{"compound": "Hf0.5Zr0.5O2 (polar orthorhombic Pca2₁) doped with Al on 6.25% of the cation sublattice and charge-balanced by vacancies on 1.56% of O sites", "system": "lattice-matched to the polar phase's (001) plane under +3% biaxial strain, own minimum-energy orientation, cation disorder from a single Hf15Zr15Al2O63 SQS", "method": "r2SCAN+rVV10", "mean qB(Al) [e]": 2.59, "mean qB(Hf) [e]": 2.73, "mean qB(Zr) [e]": 2.69, "mean qB(O) [e]": -1.37}
{"compound": "cubic diamond (C)", "system": "Ti_{C} defect, neutral, defect concentration 1 × 10²⁰ cm⁻³", "method": "PBEsol (partly with r2SCAN force constants) + T-matrix and Boltzmann transport", "remark": "the same calculation in r2SCAN missed its lab check; from a small supercell, whose images affect the defect strongly", "loss of lattice thermal conductivity (LTC) at 300 K [%]": 76, "added lattice thermal resistivity Δ(1/κL) at 300 K [m K/kW]": 1.3}
{"compound": "tetragonal (P42/nmc) HfO2", "system": "clamped to the polar phase's (001) plane at -3% biaxial strain, in its own lowest orientation", "method": "DFT-LDA", "remark": "the same calculation in r2SCAN+rVV10 missed its lab check", "εr^S (static, mean)": 42.2, "out-of-plane static dielectric constant at fixed strain, with the fourfold axis along the film normal": 17.6, "lowest eigenvalue of the clamped static dielectric tensor": 17.6, "intermediate principal static dielectric constant (strain-clamped)": 47.5, "maximum principal value of the clamped static dielectric tensor (constant strain)": 61.5}
{"compound": "ordered Hf0.5Zr0.5O2", "space_group": "#7", "system": "Ga_{Hf} defect, polar orthorhombic phase, Hf and Zr in alternate (001) planes, charge 0, spin 1/2, about C1 symmetry, nucleus: Hf with 7 O at 2.03 to 2.28 Å, 4.7 Å from the atom with the most spin", "method": "PBEsol on HSE06 geometries", "remark": "a lower, rearranged state exists; the isotropic part lacks core polarization", "isotropic component of the ¹⁷⁷Hf hyperfine tensor [MHz]": 1.61, "b(¹⁷⁷Hf) in A∥ = a + 2b [MHz]": 1.17}
{"compound": "polar dissociation of an isolated CoH(CO)3 molecule to Co(CO)3⁺ and H⁻ by electron impact", "method": "CCSD(T)//ωB97X-D3(BJ)", "remark": "not checked against measurements; a large triples correction", "thermochemical threshold at 0 K [eV]": 9.24}
{"compound": "(001) slab of HfO2 in the polar orthorhombic Pca2_1 phase between the LaO faces of shorted LaNiO3(001) electrodes", "system": "8 cation planes thick, cubic perovskite LaNiO3 strained to fit the film, abrupt single-domain model, polarization counted from cubic fluorite", "method": "RPBE on r2SCAN+rVV10 geometries", "remark": "the same calculation in r2SCAN+rVV10 missed its lab check; the electrode is strained by up to 6.6%; an electrode reconstructed; includes any change in the interface's bonding", "Φn(P away from electrode) − Φn(P toward electrode) [eV]": 0.28}
{"compound": "RuAl", "space_group": "#221", "system": "Hf on Al's site at the antiphase boundary on (110), R = 1/2[1-11], after in-plane sliding away from the ideal structure", "method": "r2SCAN meta-GGA", "net atomic charge of Hf from Bader analysis, site nearest the fault plane [e]": 1.53, "d_min(Hf–X) at the site nearest the fault plane, X = any neighboring atom [Å]": 2.614, "QTAIM charge of Hf at a site remote from the fault [e]": 1.62, "distance between Hf and its closest neighboring atom, far from the fault [Å]": 2.655, "defect relaxation volume away from the fault, in the bulk-like region [Å^3]": 7.8}
{"compound": "wet-etch step in which aqueous HF2⁻ breaks the Si-Ge bond of the SiGe cluster model SiH2(OH)-Ge(GeH3)3", "system": "3 additional explicit water molecules, 1 M etchant, associative mechanism", "method": "B3LYP-D4/C-PCM", "remark": "this method missed its lab check; ωB97M-V's barriers for Ge and SiGe are far above those from measured etch rates", "rise in G at 25 °C evaluated between the same two points as the ωB97M-V barrier [kJ mol⁻¹]": 57.6}